First-principles data

Formula & Symmetry & System & Functional & Surface formation energy [J m⁻²] \\
\hline
BaMg2Pt & Cmcm & (010) surface, ending in Ba over 2 Mg & r2SCAN & 0.53 \\